Calculated properties

We ran r²SCAN on HSE06 geometries on Cu_{i}-N_{O} in monoclinic HfO2 (space group P21/c) (charge -1, spin 1/2, on the O site with 4 Hf at a mean 2.20 Å, about C1 symmetry, nucleus: Hf with 7 O at 2.07 to 2.29 Å and 1 Cu at 2.68 Å, 2.68 Å from the atom with the most spin) (remark: hardly checked against measurements for such a metal; this charge is never the stable one; the orbital term is left out, and may be large; the isotropic part lacks core polarization) and found that its Hf-177 isotropic HFCC is 36.7 MHz and its dipolar ¹⁷⁷Hf hyperfine coupling constant T (A∥ = a_iso + 2T) is 7.58 MHz.
We ran r²SCAN ΔSCF on r²SCAN+rVV10 geometries on an N atom (bonded to 2 C and Hf; N-C 1.36 to 1.46 Å, N-Hf 2.18 Å; one of 2 alike) of intact adsorbed HfCp(NMe2)3 on Ir(111) with a quarter monolayer of O adsorbed at fcc hollows in a (2×2) pattern (areal coverage of 0.98 per square nanometer) (remark: not checked against measurements) and found that its core-level N 1s binding-energy shift (relative to N bonded to 2 C and Hf in gaseous HfCp(NMe2)3, a mean over 3 such atoms, after adding the adsorbate-free surface's work function) is 0.23 eV, its initial-state part of the N 1s shift (relative to N bonded to 2 C and Hf in gaseous HfCp(NMe2)3, a mean over 3 such atoms, after adding the adsorbate-free surface's work function) is 2.64 eV and its final-state (screening) part of the N 1s shift (relative to N bonded to 2 C and Hf in gaseous HfCp(NMe2)3, a mean over 3 such atoms, after adding the adsorbate-free surface's work function) is -2.41 eV.
When a Ru atom (bonded to 8 C) of intact adsorbed RuCpEt(CO)2 on bare TiN(100) (coverage 0.86 per nm²) is calculated with r²SCAN ΔSCF on r²SCAN+rVV10 geometries (remark: its lab check passed, but had no case like this; its calibration, in a metal, may not carry over; less sure for a transition metal in a compound), the Ru 3d5/2 BE (vs. EF, one-point calibration to experiment) is 281.17 eV.
When gaseous Sc(vinyl)3 (name: trivinylscandium) is calculated with B2GP-PLYP-D3(BJ)//ωB97X-D3(BJ) (remark: not checked against measurements), the vertical ionisation energy (VIE) is 9.01 eV, the adiabatic ionization potential with rearrangement of the cation is 5.39 eV, the adiabatic electron affinity (rearranged anion) is 0.24 eV and the VDE of the rearranged anion is 0.79 eV.
When diffusion of fluorine in bulk molybdenum is calculated with RPBE (remark: the same calculation in r2SCAN missed its lab check), the substitutional fluorine energy relative to the most stable fluorine state there is 0.00 eV and the energy of F in the interstitial position above its ground-state configuration there is 0.51 eV.
When the point defect Pt_{Mg} in periclase (MgO) (charge -1, spin 1/2, about D4h symmetry, nucleus: O with 5 Mg at 1.99 to 2.13 Å and 1 Pt at 2.25 Å, 2.25 Å from the atom with the most spin, mean of 4 alike) is calculated with PBEsol on HSE06 geometries, the isotropic ¹⁷O hyperfine constant A_iso is -61.2 MHz, the axial component of the ¹⁷O hyperfine tensor, (A∥ − A_iso)/2 is -12.4 MHz, the ¹⁷O quadrupolar coupling constant CQ is -2.75 MHz and the Voronoi spin population of the atom is 0.078 electrons.
We ran HSE06 ΔSCF on r²SCAN+rVV10 geometries on a Mo atom (bonded to O and 4 Cl, and to O of the surface) of intact adsorbed MoOCl4 on pristine monoclinic ZrO2(-111) (areal coverage of 0.75 per square nanometer) (remark: not checked against measurements; partly dissociated, with a bond stretched by over 18%; less sure, as electrons probably drifted into a level that the hole pulls down; less sure for a transition metal in a compound) and found that its Mo 3d5/2 binding energy shift vs. gaseous MoOCl4 (reference Mo bonded to O and 4 Cl) is -2.18 eV.
When Ba on Te's site in alpha-TeO2 (space group P41212) is calculated with r2SCAN meta-GGA, the nearest-neighbour Ba–O distance, charge state 0 is 2.52 Å, the distance of the Ba atom from the lattice site, charge 0 is 0.66 Å, the nearest-neighbour Ba–O distance, charge state -2 is 2.56 Å and the distance of the Ba atom from the lattice site, charge -2 is 0.63 Å.
We ran r2SCAN meta-GGA on copper incorporated on the boron sublattice in cubic boron monoarsenide (space group F-43m, no. 216) (ground-state structure at each charge state q) (remark: the spin is unsure; not checked against measurements) and found that its defect relaxation volume for q = 0 is 11.3 Å^3, its minimum dE_f/dε over defect orientations for biaxial tensile strain in the (001) plane, charge state 0 is -191 meV/%, its biaxial strain coefficient of the defect formation energy ((001) plane, tensile positive), highest value over all orientations, charge state 0 is -133 meV/%, its dE_f/dε for uniaxial stress ∥ [110] (ε > 0 in tension, q = 0, min. over orientations) is -139 meV/% and its dE_f/dε for uniaxial stress ∥ [110] (ε > 0 in tension, q = 0, max. over orientations) is -48 meV/%.
We ran r2SCAN meta-GGA on vacancy-mediated migration of Hf in Re (space group P63/mmc) (substituting for Re, as a complex with a vacant Re site) (remark: this method missed its lab check on differences between solutes) and found that its activation energy of diffusion with equilibrium vacancies is 4.39 eV and its Ea for diffusion at constant cv is 1.14 eV.
When an Al atom (bonded to 3 C, and to O of the surface) of intact adsorbed AlMe3 on (0001)-oriented β-Si3N4 with surface concentrations of 6.0 × 10¹⁴ OH/cm² and 6.0 × 10¹⁴ NH/cm² (areal coverage of 0.67 per square nanometer) is calculated with r²SCAN+rVV10 (remark: the surface is metastable, as it has a lower form), the minimum Al–C bond length is 1.96 Å, the maximum bond distance r_max(Al–C) is 1.98 Å, the Al–O bond length to the surface is 1.96 Å and the height z (z = 0 at the top heavy atom of the adsorbate-free surface) is 1.9 Å.
We ran r²SCAN+rVV10 on the etch step CH3F(g) → CH3 (on 1 Ta) + F (on 1 Ta) (CH3F breaking its C-F bond) on bare cubic TaN(100), distorted (lateral cell area of 1.54 nm²) (remark: not checked against measurements; its electronic state is in doubt; the ideal slab's distortion is peculiar to this cell) and found that its ΔE_ads before reaction (negative if bound) is -0.55 eV and its energy change from the separated reactants to the product is -3.56 eV.
We ran optB88-vdW//rev-vdW-DF2 on Ni(acac)2 adsorbed on Al/Ni-terminated NiAl(110) precovered with 11.0 H per nm² (1.64 nm² cell, acac: acetylacetonate) (remark: the same calculation in rev-vdW-DF2 missed its lab check on clean surfaces) and found that its adsorbate binding energy (negative = attractive) is -2.03 eV and its coverage-induced change in adsorption energy from the clean surface (positive if weaker) is 0.00 eV.
We ran HSE06 on r²SCAN geometries on an O atom (bonded to 3 In; 3.06 Å from the defect) at an O vacancy (charge 0; the missing O was bonded to 2 In and 2 Ga; nearest metals Ga at 1.5 Å, Ga at 1.7 Å, In at 2.5 Å, In at 2.7 Å and In at 3.6 Å) in amorphous In-Ga-O with In:Ga = 3:1 (remark: such values missed their lab check; a learned potential made the glass) and found that its ¹⁷O NMR quadrupolar coupling parameter C_Q is 4.73 MHz.
We ran HISS + transition-state theory with a kT/h prefactor on a Si dangling bond back-bonded to three Si atoms near the HfSiO4/Si(001) interface (0.6 Å into the Si from interface 1, the upper (001) face of Si against HfSiO4, total charge 0, reaction: Si-H → bare Si + H on a nearby anion) (remark: one path at one site in one model; the same calculation in HSE06 missed its lab check) and found that its log10 of the ZPE-corrected forward rate constant in s⁻¹ at 125 °C is -13.3 and its log10 of the ZPE-corrected forward rate constant in s⁻¹ at 400 °C is -2.4.
We ran DFT (PBEsol) on the band of the O-H stretch of OH bonded to Zr (the highest in wavenumber of 3 such; one mode per cell) at the reacting site before the step Zr-O-H* + Hf(NMe2)4 → Zr-O-Hf(NMe2)3* + HNMe2 (earlier: ZrCl4 binds at O-H and loses Cl as HCl, then H2O replaces the grafted group's Cl with OH, releasing HCl (three times)) on alpha-cristobalite SiO2 (101) surface carrying 4.9 × 10¹⁴ single silanols/cm² (lateral cell size 1.6 nm²) and found that its mean internuclear distance r of the bonds taking part in the stretch is 0.965 Å.
We ran RPBE//rev-vdW-DF2 on SiH4 adsorbed on Si/Ti-terminated C54-TiSi2(131) (axes a < b < c) (remark: the same calculation in rev-vdW-DF2 missed its lab check; some starts fell apart, so it may be short-lived) and found that its adsorbate binding energy (negative = attractive) is -0.44 eV.
We ran HSE06 on r²SCAN geometries on an O atom (bonded to 2 In and 1 Ga; to 2 In, 1 Ga and 1 Zn without the defect; 2.61 Å from the defect) at an O vacancy holding one H (charge -1; as H on metal; the missing O was bonded to 1 In, 1 Ga and 2 Zn; nearest metals In at 2.0 Å, Zn at 2.0 Å, Zn at 2.1 Å, Ga at 2.2 Å and Zn at 3.4 Å) in amorphous 1:1:2 indium-gallium-zinc oxide (remark: such values missed their lab check; a learned potential made the glass; metals trap two of the electrons, and in HSE06 such forms are almost never as stable as charge +1) and found that its ¹⁷O NMR quadrupolar coupling parameter C_Q is 4.41 MHz.
We ran r²SCAN-D4//ωB97X-D3(BJ) on the gas-phase dissociative electron attachment e⁻ + Mg(EtCp)(OH) → Mg(OH) + EtCp⁻ (remark: not checked against measurements) and found that its Eth (thermochemical, 0 K) is 1.68 eV.
When Hf_{Al}-Ge_{Al} in α-Al2O3 (space group R-3c) (charge state 0) is calculated with r2SCAN meta-GGA, the O Bader charge averaged over 3 atoms located 1.9 Å from the center of the defect is -1.53 e, the O Bader charge averaged over 3 atoms located 2.6 Å from the center of the defect is -1.55 e, the Al Bader charge averaged over 2 atoms located 2.9 Å from the center of the defect is 2.52 e, the O Bader charge averaged over 3 atoms located 3.0 Å from the center of the defect is -1.60 e and the Al Bader charge averaged over 3 atoms located 3.1 Å from the center of the defect is 2.52 e.
We ran RPBE on F_{S}-C_{S} in molybdenite (MoS2) (space group P63/mmc) (2H phase, experimental lattice constants, charge state 0, C_3v symmetry) and found that its average distance between the defect C atom and 3 neighboring Mo atoms is 2.001 Å and its average distance between the defect F atom and 3 neighboring Mo atoms is 2.325 Å.
When CCHCO* dissociation into CHC* and CO* on Pt(111) is calculated with optB88-vdW//rev-vdW-DF2 (remark: the same calculation in rev-vdW-DF2 missed its lab check), the transition-state energy relative to the adsorbed reactant is 0.85 eV.
We ran HSE06 on r²SCAN geometries on an In atom (bonded to 6 O; 3.58 Å from the defect) at interstitial H (charge -1; as H on metal; nearest metals In at 1.9 Å, In at 1.9 Å, Ga at 3.2 Å, Ga at 3.3 Å and Ga at 3.3 Å) in amorphous In-Ga-Zn oxide (In:Ga:Zn = 3:1:1) (remark: such values missed their lab check, which had only other elements; a learned potential made the glass; usually not the lowest form at this charge) and found that its ¹¹⁵In quadrupole coupling C_Q (eQV_zz/h) is 231 MHz.
We ran r²SCAN on HSE06 geometries on V_{O}-Zn_{Ga} in InGaZnO4 (space group P2/m) (Ga and Zn ordered in rows, charge 0, spin 1/2, on the O site with 2 Ga and 2 Zn at a mean 1.99 Å, about Cs symmetry, nucleus: O with 2 Ga at 1.87 to 1.95 Å and 2 Zn at 2.05 to 2.21 Å, 2.21 Å from the atom with the most spin, mean of 2 alike) (remark: this charge is never the stable one; in a test radical the isotropic part was over 25% off the all-electron value) and found that its isotropic ¹⁷O hyperfine constant A_iso is -56.7 MHz and its axial component of the ¹⁷O hyperfine tensor, (A∥ − A_iso)/2 is -5.47 MHz.
We ran r²SCAN+rVV10 on polar orthorhombic (Pca21) HfO2 with Ca on 6.25% of the cation sites and Nb on 12.5% of the cation sites (stress-free, one quasi-random Hf26Nb4Ca2O64 cell, single domain, axis 1 the long one and 3 along the polarization as counted from fluorite) (remark: not checked against measurements; linear only in small strains) and found that its stiffness coefficient C44 is 82 GPa, its stiffness coefficient C55 is 82 GPa and its stiffness coefficient C66 is 125 GPa.
When Si on Ge's site next to Y on Ge's site in alpha-quartz GeO2 (space group P3121) (charge -1) is calculated with r2SCAN meta-GGA, the Bader partial charge q on one oxygen atom lying 0.8 Å from the defect center is -1.54 e, the Bader partial charge q on one oxygen atom lying 2.3 Å from the defect center is -1.44 e, the Bader partial charge q on one oxygen atom lying 2.5 Å from the defect center is -1.29 e, the Bader partial charge q on one oxygen atom lying 2.7 Å from the defect center is -1.45 e, the Bader partial charge q on one oxygen atom lying 3.0 Å from the defect center is -1.43 e and the Bader partial charge q on one oxygen atom lying 3.3 Å from the defect center is -1.29 e.
When the aqueous cleavage of the Si-O bond of Si(OH)F2-OSiH3 (a cluster model of SiO2) by acid hydrolysis with H3O⁺ (4 further explicit waters, etchant at 1 mol/L, associative path) is calculated with ωB97M-V/SMD//B3LYP-D4 (remark: this method missed its lab check; in ωB97M-V/SMD it lies below a neighboring minimum, so is no barrier from that side; probably too high, as the hydronium must stay beside the bond), the Gibbs free energy change from the isolated reactants to the second transition state (hydrogen transfer) at 25 °C is 50.8 kJ mol⁻¹ and the free energy of the third activated complex (H transfer) relative to the sum of the individual reactant free energies at 25 °C is 53.5 kJ mol⁻¹.
We ran r2SCAN meta-GGA on an O atom (bonded to 2 Ga and 1 Zn; to 1 In, 2 Ga and 1 Zn without the defect; 3.04 Å from the defect) at interstitial H (charge +1; as a hydroxyl; nearest metals Zn at 2.2 Å, Zn at 2.4 Å, In at 2.6 Å, Zn at 2.6 Å and Ga at 2.9 Å) in amorphous 1:3:2 indium-gallium-zinc oxide (remark: not checked against measurements; a learned potential made the glass; without the cell's charged background, about 0.2 eV higher per unit of positive charge; with the core hole its sign may differ) and found that its O 1s binding energy shift without final-state effects, relative to the O average in the defect-free film is 0.03 eV and its O 1s binding energy shift in the initial-state approximation, relative to the same atom without the defect is 0.17 eV.
We ran DD-PBE0 on HSE06 geometries on Ti_{Ga}-F_{O} in monoclinic Ga2O3 (charge +1, spin 1/2, on the O site with 3 Ga at a mean 1.91 Å and the Ga site with 6 O at a mean 2.00 Å, about C1 symmetry, nucleus: Ti with 5 O at 1.95 to 2.14 Å and 1 F at 2.14 Å, part of the defect and with the most spin) (remark: not checked against measurements) and found that its ⁴⁷Ti quadrupolar coupling constant is -32.4 MHz.
When iron substituted on the hafnium site at the 180° domain wall on (010) in ferroelectric Pca2_1 Hf0.5Zr0.5O2 (Pbca-like wall with tetragonal mode reversed and polar layers in registry, layered cation order along c, q = -1, defect at (0, 0, 0) in the nonpolar parent cell, one defect per 53 Å² of wall) is calculated with HSE06 on r²SCAN+rVV10 geometries (remark: not checked against measurements; uncorrected for its images' field, which can attract the wall), the defect–domain-wall binding energy (positive = attractive) is 0.003 eV and the abs(ΔE) between the two domains is 0.000 eV.
We ran B3LYP-D4/C-PCM on the second transition state in the aqueous cleavage of the Sc-N bond of Sc(OH)2(H2O)-NHSc(OH)2(H2O) (a cluster model of ScN) by H2O2 (keeping its O-O bond) (3 further explicit waters, etchant at 1 mol/L, a path on which the metal first binds the new group; at this point: Sc-N breaks and H transfer) and found that its length of the Sc–N bond to the leaving group is 2.855 Å and its magnitude of the unstable-mode frequency is 188 1/cm.
We ran DD-r²SCAN on Li_{i}-Mg_{Ga} in alpha-GaN (minimum-energy configuration at every charge state) (remark: not checked against measurements) and found that its defect relaxation volume for q = 0 is 6.6 Å^3, its strain derivative of the formation energy in charge state 0 under tensile biaxial strain in the (001) plane is -158 meV/%, its dE_f/dε for uniaxial stress ∥ [100] (ε > 0 in tension, q = 0, min. over orientations) is -58 meV/% and its dE_f/dε for uniaxial stress ∥ [100] (ε > 0 in tension, q = 0, max. over orientations) is -43 meV/%.